When α-quartz SiO2(10-10) with 7.6 vicinal silanols per nm², after adsorbing 3.1 HCl per nm² (1.31 nm² slab cell) is calculated with r²SCAN+rVV10 (remark: from a provisional projection), the mean H-Cl ICOHP (added H bonded to 1 Cl) is -7.35 eV and the mean H-Cl bond order ICOBI (added H bonded to 1 Cl) is 0.78.